Simulation summary

* BaCoN in Pnma: r2SCAN meta-GGA shear modulus 23 GPa, modulus of elasticity in tension 60 GPa